Computed values

With a collision-limit estimate on PBE0-D3(BJ), we obtain for the gas-phase reaction Mo(CO)5(SMe2) → Mo(CO)5 + Me2S (remark: not checked against measurements) an upper bound on log10(k∞/s⁻¹) at 200 °C of 3.2, an upper bound on log10(k∞/s⁻¹) at 300 °C of 5.9 and an upper bound on log10(k∞/s⁻¹) at 400 °C of 7.8.
Calculations on an O atom (bonded to 3 In and 1 Zn; 2.60 Å from the defect) at an O vacancy holding one H (charge -1; as H on metal; the missing O was bonded to 2 In, 1 Ga and 1 Zn; nearest metals Zn at 1.8 Å, In at 1.8 Å, Zn at 2.5 Å, In at 2.7 Å and In at 3.5 Å) in amorphous indium gallium zinc oxide with an atomic ratio of In:Ga:Zn = 4:1:1 with r2SCAN meta-GGA (remark: such values missed their lab check; a learned potential made the glass; it may ionize in a larger cell; metals trap two of the electrons, and in HSE06 such forms are almost never as stable as charge +1) yield a C_Q(¹⁷O) of -3.22 MHz and a quadrupole asymmetry parameter η of 0.62.
Calculations on the reaction SiH2Cl2(g) → SiH2Cl* + Cl* (dissociative adsorption) at the two atoms of one dimer (bare Si and bare Si) on otherwise H-covered Si(001)-2×1, with one Sb atom in the nearest like top site that isn't bonded to the site (no H on Sb, 2.36 nm² cell) with r2SCAN+rVV10 yield a TS distance between the two Si atoms that become bonded of 3.00 angstrom, a TS distance between the Cl and Si atoms that become bonded of 2.38 angstrom, a TS bond length of the Si–Cl bond that is cleaved of 2.17 angstrom and a lower bound on the imaginary mode frequency at the first-order saddle point of 57 cm^-1.
With r2SCAN+rVV10//rev-vdW-DF2, we obtain for Si<sub>3</sub>H<sub>8</sub>* dissociation to SiH<sub>3</sub>SiH<sub>2</sub>* + SiH<sub>3</sub>* on Si-precovered NiSi(111) (Ni/Si termination, 2.6 Si adatoms nm⁻²) (supercell area of 1.16 nm²) (remark: the same calculation in rev-vdW-DF2 missed its lab check on clean surfaces' barriers; DFT didn't follow the whole path) an activation energy from the adsorbed reactant of 0.52 eV, a transition-state energy relative to the separately adsorbed products of 1.67 eV, a transition-state energy referenced to the vapor-phase reactant of 0.03 eV and a change in transition-state energy from the clean surface, with both energies relative to the gas of 0.27 eV.
Calculations on In on Zn's site at the threading mixed (a+c) dislocation in ZnO (P63mc) (Burgers vector 1/3⟨11-23⟩, line along [0001], glide plane (1-100), lowest core structure found, one defect per 10.4 Å of line) with HSE06 on r2SCAN geometries (remark: not checked against measurements) yield a most stable charge state at the dislocation core with the Fermi level at mid-gap of 1 e and a ground-state charge of the defect in bulk material away from the dislocation, E<sub>F</sub> at the middle of the band gap of 1 e.
Calculations on cubic zirconium dodecaboride (ZrB<sub>12</sub>) (Fm-3m, No. 225) (DFT-r2SCAN optimised crystal structure) with r2SCAN + SOC + Boltzmann transport with a constant mean free path (remark: not checked against measurements) yield a [ρ(B) − ρ(0)]/ρ(0) (orbital, B ⊥ J, mean of three axes, Bλ = 100 T nm) of 0.26 %, a [ρ(B) − ρ(0)]/ρ(0) (orbital, B ⊥ J, mean of three axes, Bλ = 1000 T nm) of 12 %, an orbital contribution to the longitudinal magnetoresistance at Bλ = 100 T nm, averaged over x, y and z of 0.13 % and an orbital contribution to the longitudinal magnetoresistance at Bλ = 1000 T nm, averaged over x, y and z of 5.3 %.
Calculations on the gas-phase reaction AlH2(OtBu) → AlH2(OH) + Me2C=CH2 with transition-state theory on PBE0-D3(BJ) (remark: not checked against measurements) yield a log10 k∞ (s⁻¹) at 200 °C of -13.0, a log10 k∞ (s⁻¹) at 300 °C of -8.3 and a log10 k∞ (s⁻¹) at 400 °C of -5.0.
Calculations on a Zn atom (bonded to 5 O; 3.23 Å from the defect) at interstitial H (charge +1; as a hydroxyl; nearest metals Zn at 2.4 Å, Zn at 2.4 Å, Zn at 2.4 Å, Zn at 2.5 Å and Zn at 2.5 Å) in amorphous In-Zn-O with In:Zn = 1:5 with LAK on r2SCAN geometries (remark: such values missed their lab check; a learned potential made the glass) yield a ⁶⁷Zn quadrupole coupling C_Q (eQV_zz/h) of 18.3 MHz.